{"formula": "Sr2IrGa", "sg": "R3m, #160", "xc": "GAM", "remark": "doubtful", "mean Fermi velocity [10⁵ m/s]": 3.578}
{"formula": "L10 NiFe", "sg": "P4/mmm", "case": "+1.5% biaxial strain in the (110) plane", "xc": "LAK", "remark": "doubtful", "mean Fermi velocity [10⁵ m/s]": 4.563}
{"formula": "MgMoRh2", "sg": "P4/mmm, #123", "xc": "HSE", "remark": "doubtful", "mean Fermi velocity [10⁵ m/s]": 7.323}
{"formula": "CaAg2In", "sg": "Fm-3m, #225", "xc": "r²SCAN", "remark": "doubtful", "mean Fermi velocity [10⁵ m/s]": 8.335}